unsupported (100) nanosheet comprising 6 cationic layers of antipolar Pbca-Hf0.5Zr0.5O2, cations ordered in alternating Hf and Zr planes, 2 HCl added to each face of the 27 Å² surface cell, Miller indices for a 10.0 × 5.2 × 5.1 Å cell by one-shot HSE06 on r2SCAN+rVV10 orbitals and geometries (remark: not checked against measurements; sensitive to the arrangement of H; the k-mesh can miss a band edge) => electron affinity measured from the bulk EC to the mean of the two surface vacuum levels 3.91 eV
freestanding GeO2 thin film with (001) surfaces and 6 cation layers derived from the orthorhombic α-PbO2-type structure (Pbcn), Miller indices referred to a 4.3 × 5.3 × 4.8 Å cell, 2×1 surface cell, 2 HF adsorbed per 46 Å² cell on each surface by one-shot HSE06 on r2SCAN+rVV10 orbitals and geometries (remark: not checked against measurements; sensitive to the arrangement of H; the k-mesh can miss a band edge) => electron affinity measured from the bulk EC to the mean of the two surface vacuum levels 5.51 eV